With r2SCAN+rVV10, we obtain for Bi_3 on single-layer MoS₂ (lowest heaped or upright form) a minimum Bi–Bi distance within the cluster of 2.82 Å, a minimum distance to surface S atoms of 2.75 Å, a cluster net charge from Bader analysis of 0.42 e, a μ_spin(cluster), Hirshfeld of 0.5 μ_B and an adhesion energy of the cluster to the support, without cluster relaxation energy (positive = attractive) of 0.56 eV.
With r2SCAN+rVV10, we obtain for the ligand transfer O* + NbCl5 → O-NbCl4* + Cl*, which hands Cl to a top Hf atom (originally bonded to 5 O) on bare a-HfO₂ slab (1.19 nm² cell) (remark: not checked against measurements; one patch of a glass that a learned potential made; the ligand ends on another atom) a best-site reaction energy, ΔE_r, with the separated reactants as the zero of energy of -3.88 eV.
Calculations on yttrium-doped Hf₀.₅Zr₀.₅O₂ in the polar Pca2_1 phase, Y on 6.25% of cation sites with compensating V_O on 1.56% of O sites ((111) film at -1% biaxial strain, one quasi-random Hf15Zr15Y2O63 cell, uniform polarization reversal with the polar and spacer layers swapping roles) with r2SCAN (remark: the same calculation in r2SCAN+rVV10 missed its lab check; real films switch at far lower fields) yield a forward-switching intrinsic E_c, from the steepest gradient of the energy–polarization path of 10.3 MV/cm and an E_c (intrinsic, max. path slope, backward) of 8.3 MV/cm.
Calculations on the reaction Hf(MeCp)2Me(OMe) → Hf(MeCp)2(OMe)* + Me* (opening one of the surface's Si-O bonds; Hf(MeCp)2Me(OMe) = methoxo(methyl)bis(methylcyclopentadienyl)hafnium) on amorphous SiO2 with 4.1 Si-CH3 per nm² (1.45 nm² cell) with ωB97M-V//r2SCAN+rVV10 (remark: not checked against measurements; may include the release of crowding strain; one patch of a glass that a learned potential made; the slab may have a lower form) yield a ΔE_r for forming the adsorbed products from the non-interacting reactants, with the surface annealed of -1.12 eV.
With ωB97M-V//ωB97X-D3(BJ), we obtain for gaseous MoO2(OH)2 (name: dihydroxodioxomolybdenum) (remark: not checked against measurements) an IE_v of 11.47 eV, an adiabatic ionisation potential (AIP) of 10.83 eV, an electron affinity at the fixed neutral geometry of 0.35 eV, an adiabatic EA of 1.59 eV and an anion VDE of 2.67 eV.
With CCSD(T) with measured sublimation enthalpies, we obtain for the reaction Ru(cymene)(tmm)(g) + 38 O3(g) → Ru(s) + 14 CO2(g) + 38 O2(g) + 10 H2O(g) (cymene: p-cymene, tmm: trimethylenemethane) a reaction enthalpy at 298 K of -140.69 eV.
With HSE06 on r2SCAN geometries, we obtain for a Ga atom (neighbours O at 1.81, 1.83, 1.87 and 1.90 Å; nearest metal Zn at 3.04 Å; 4.14 Å from the defect) at an O vacancy (charge +1; the missing O was bonded to 1 In, 1 Ga and 1 Zn; nearest metals Ga at 1.7 Å, Zn at 2.0 Å, In at 2.5 Å, Ga at 3.1 Å and In at 3.4 Å) in amorphous 1:3:2 indium-gallium-zinc oxide (remark: not checked against measurements; a learned potential made the glass; this method's Ga and In couplings were 30 to 70% too small in two measured radicals; the isotropic part lacks core polarization; this form is never the stable one in HSE06) a ⁶⁹Ga isotropic hyperfine coupling constant of 50.7 MHz, a ⁶⁹Ga principal hyperfine coupling (smallest in magnitude) of 46.8 MHz, a principal ⁶⁹Ga hyperfine coupling constant of intermediate magnitude of 47.0 MHz and a principal value of A(⁶⁹Ga) with the largest magnitude of 58.2 MHz.
With ωB97M-V//ωB97X-D3(BJ), we obtain for the gas-phase dissociation TaCl(OMe)⁺ → Ta(OMe) + Cl⁺ (remark: not checked against measurements) a dissociation energy D_0 of 11.09 eV.
With RPBE//rev-vdW-DF2, we obtain for an adlayer of atomic Cl on Hf/N-terminated HfN(100) (1.03 nm² cell) (remark: not checked against measurements; the program warned about an electronic state) an E_f per adsorbate at 8.8 nm⁻² (average, referenced to Cl₂(g)) of -2.53 eV, an E_f per adsorbate at 9.7 nm⁻² (average, referenced to Cl₂(g)) of -2.33 eV and an E_f per adsorbate at 10.7 nm⁻² (average, referenced to Cl₂(g)) of -2.05 eV.
With r2SCAN, we obtain for an extra O atom in amorphous Ta4N5 (in one cell, at the highest saddle of the easiest endless path, with nearby atoms Ta 1.99, Ta 2.04, Ta 2.18, Ta 2.34 Å away, without zero-point energy) (remark: not checked against measurements; a lower path may have been missed; for H in metallic glasses such barriers are mostly above the measured ones; a learned potential made the glass) an E_a,perm (per atom, vs. triplet O₂ gas) of -0.67 eV.
Calculations on the reaction H(g) + H* → H2(g) (abstraction by a radical) at a surface Si atom on H-terminated Si(001)-(2×1) under −1.5% in-plane strain (2.29 nm² cell) with r2SCAN+rVV10 yield a zero-point vibrational energy (ZPVE) correction to the reaction energy between separated reactants and separated products of 0.06 eV.
Calculations on a C atom (bonded to 2 C and N) of intact adsorbed aniline on β-Si₃N₄ (0001) surface without adsorbates (coverage 0.67 per nm²) with r2SCAN+rVV10 (remark: the surface is metastable, as it has a lower form) yield a d_min(C–C) of 1.34 Å, a largest bond length d(C–C) of 1.46 Å, a d(C–N) of 1.46 Å and a height h above the top non-H atom of the adsorbate-free slab of 1.5 Å.
With HSE06, we obtain for wurtzite AlN with Mg on 8.33% of the cation sites and Si on 8.33% of the cation sites (stress-free, one quasi-random Al40Mg4Si4N48 cell, single domain) (remark: not checked against measurements) a C11 of 390 GPa, a C12 of 137 GPa, a C13 of 108 GPa, a C33 of 359 GPa and a C44 of 118 GPa.
With ωB97M-V//ωB97X-D3(BJ), we obtain for the gas-phase dissociative ionization e⁻ + GeMe(OH)3 → Ge(OH)3 + CH3⁺ + 2 e⁻ (remark: not checked against measurements) a thermochemical onset at 0 K of 13.21 eV.
Calculations on the SiH-NH + HF/H₃O⁺ reaction (aq, Si–N cleavage, corner site of the Si₄(NH)₆ cage model of silicon nitride, other corners bearing H) (3 further explicit waters, etchant at 1 mol/L, its parts already together, associative path) with ωB97M-V/C-PCM//B3LYP-D4 (remark: this method missed its lab check; in ωB97M-V/SMD it lies below a neighboring minimum, so is no barrier from that side) yield a relative Gibbs free energy of TS1 (Si-F bond forming and 3 H transfers, 25 °C, separated reactants set to zero) of -27.7 kJ mol⁻¹ and a G_rel(TS2) at 25 °C (Si–N bond rupture, isolated reactants = 0) of -99.7 kJ mol⁻¹.
Calculations on a single Fe adatom on Cu(111) with r2SCAN+rVV10 yield a minimum adatom–Cu distance at the TS of the lowest-barrier hop of 2.33 Å, a height above the topmost atom of the clean surface at the saddle point of the lowest-barrier hop of 1.83 Å, an atoms-in-molecules (AIM) charge at the saddle point of the minimum-barrier hop of 0.36 e and a magnitude of the adatom's Hirshfeld spin moment at the transition state of the lowest-barrier hop of 3.38 μ_B.
With ωB97X-D3(BJ), we obtain for gaseous Ru(C2H5)2CpI(CO) a net dipole moment of 5.62 D.
Calculations on an O atom (bonded to 4 In; to 3 In without the defect; 3.73 Å from the defect) at an O vacancy holding one H (charge -1; as H on metal; the missing O was bonded to 3 In and 1 Zn; nearest metals In at 1.9 Å, Zn at 2.3 Å, In at 2.3 Å, In at 2.5 Å and In at 3.7 Å) in amorphous 5:1:3 indium-gallium-zinc oxide with HSE06 on r2SCAN geometries (remark: such values missed their lab check; a learned potential made the glass; it may ionize in a larger cell; metals trap two of the electrons, and in HSE06 such forms are almost never as stable as charge +1) yield an electric quadrupole coupling constant C_Q of the O-17 nucleus of 2.29 MHz.
Calculations on Pbcn-phase Hf₀.₅Zr₀.₅O₂ with Be substituting 3.12% of the cations, compensated by O vacancies at 1.56% of O sites (stress-free, one quasi-random Zr16Hf15BeO63 cell) with r2SCAN+rVV10 (remark: not checked against measurements) yield an energy relative to the polar orthorhombic Pca2_1 phase of 88.1 meV per formula unit.
With r2SCAN, we obtain for an O atom (bonded to 3 In and 1 Zn; 3.41 Å from the defect) at an O vacancy (charge +2; the missing O was bonded to 4 In; nearest metals In at 1.8 Å, In at 2.3 Å, In at 2.7 Å, In at 2.7 Å and In at 3.4 Å) in amorphous In-Zn oxide (In:Zn = 1:1) (remark: such values missed their lab check; a learned potential made the glass; the structure isn't a minimum in HSE06; includes a lasting rearrangement of the glass) an electric quadrupole coupling constant C_Q of the O-17 nucleus of -4.24 MHz and an asymmetry parameter of the nuclear quadrupole interaction of 0.55.
With r2SCAN+rVV10, we obtain for Br/Al(111) with 1.2 Br atoms nm⁻² adsorbed on the originally clean surface (0.83 nm² cell) a mean net atomic charge (Bader) before modification, surface Al that gains 1 added Br neighbours of 0.01 e, a ⟨q_Bader⟩ after modification, surface Al coordinated by 1 added Br of 0.76 e, a ⟨d(Al–Al)⟩ of the intact back bonds before modification for surface Al bonded to 1 of the added Br atoms of 2.833 Å and an average backbond length to Al after the modification for surface Al bound to 1 of the added Br (intact backbonds only) of 2.925 Å.
Calculations on HBr adsorbed on Mo/N-terminated β-Mo2N(001) with optB88-vdW//rev-vdW-DF2 (remark: the same calculation in rev-vdW-DF2 missed its lab check; some starts fell apart, so it may be short-lived) yield a binding energy to the surface (negative if bound) of -0.58 eV.
Calculations on zinc-doped Hf₀.₅Zr₀.₅O₂ in the polar Pca2_1 phase, Zn on 3.12% of cation sites with compensating V_O on 1.56% of O sites (stress-free, one quasi-random Zr16Hf15ZnO63 cell, lowest unconstrained path found for polarization reversal in 32 formula units) with r2SCAN (remark: not checked against measurements) yield a barrier height for polarization switching of 39.1 meV per formula unit.
With a mean-field microkinetic model on rev-vdW-DF2 (worse than guessing on published processes), we obtain for thermal atomic layer deposition of Rh on Rh(111) from RhF₆ and HCHO, with RhF₆ dosed first (doses: 10 Pa for 2 s then 100 Pa for 10 s, with 5 s purges) (remark: this model missed its lab check; saturation is unsure, as dense layers rebuild the surface; by-products leave only because the model's crowding weakens their binding; self-limited growth) a net Rh GPC at 400 °C of 0.82 atoms/nm².